First-principles data

Formula, Space group, Method, Calculated energy band gap [eV]
P2 Sr1 Zr1, R3m, HSE06 hybrid DFT, 0.0